r2SCAN+rVV10 with HSE06 band edges run on AlGaAs2(100) [P-4m2] [zincblende (110)] with a Ge(110) [Fd-3m] overlayer (remark: not checked against measurements) finished: hole barrier from Ge into AlGaAs2 = 0.97 eV, electron barrier from AlGaAs2 into Ge = -0.11 eV
r2SCAN+rVV10 run on Ge(100) [Fd-3m] with a MgSiAs2(001) [I-42d] overlayer, fit 2 (remark: this method missed its lab check) finished: hole barrier from MgSiAs2 into Ge = -0.93 eV, electron barrier from Ge into MgSiAs2 = 0.14 eV
r2SCAN+rVV10 with HSE06 band edges run on RbN3(112) [I4/mcm] with a Sr2PdO3(001) [Immm] overlayer finished: hole barrier from Sr2PdO3 into RbN3 = 1.54 eV, electron barrier from RbN3 into Sr2PdO3 = -1.99 eV
r2SCAN+rVV10 with HSE06 band edges run on ZrO2(11-1) [P21/c] with an InTaO4(11-1) [P2/c] overlayer finished: hole barrier from InTaO4 into ZrO2 = -0.63 eV, electron barrier from ZrO2 into InTaO4 = -0.47 eV
r2SCAN+rVV10 with HSE06 band edges run on MoTe2(0001) [P63/mmc] with a SrO(100) [Fm-3m] overlayer finished: hole barrier from SrO into MoTe2 = -0.15 eV, electron barrier from MoTe2 into SrO = 3.42 eV
r2SCAN+rVV10 with HSE06 band edges run on LaRhO3(110) [Pnma] with a Ge2ON2(110) [Cmc21] overlayer finished: hole barrier from Ge2ON2 into LaRhO3 = -0.65 eV, electron barrier from LaRhO3 into Ge2ON2 = 1.66 eV
r2SCAN+rVV10 with HSE06 band edges run on Be2C(111) [Fm-3m] with a SrO(100) [Fm-3m] overlayer finished: hole barrier from SrO into Be2C = -3.68 eV, electron barrier from Be2C into SrO = -0.82 eV
r2SCAN+rVV10 with HSE06 band edges run on I-42d CuGaTe2(110) on Aea2 Si2CN4(100) finished: hole barrier from CuGaTe2 into Si2CN4 = 2.01 eV, electron barrier from Si2CN4 into CuGaTe2 = -2.56 eV
r2SCAN+rVV10 with HSE06 band edges run on LuNbO4(010) [C2/c] with a Nb2O5(111) [C2/c] overlayer finished: hole barrier from Nb2O5 into LuNbO4 = 0.78 eV, electron barrier from LuNbO4 into Nb2O5 = -0.32 eV
HSE06 hybrid DFT run on I-42d ZnSnAs2(100) on P-4m2 AlInP2(001) [zincblende (100)], fit 4 (remark: not checked against measurements) finished: hole barrier from ZnSnAs2 into AlInP2 = 0.77 eV, electron barrier from AlInP2 into ZnSnAs2 = -0.76 eV
r2SCAN+rVV10 with HSE06 band edges run on I-42d CuInSe2(103) on I-42d CuAlSe2(103), fit 2 (remark: not checked against measurements) finished: hole barrier from CuInSe2 into CuAlSe2 = 0.29 eV, electron barrier from CuAlSe2 into CuInSe2 = -1.28 eV
r2SCAN+rVV10 with HSE06 band edges run on Cu3VS4(100) [P-43m] with a CdP2(100) [Pna21] overlayer finished: hole barrier from CdP2 into Cu3VS4 = 0.35 eV, electron barrier from Cu3VS4 into CdP2 = 0.46 eV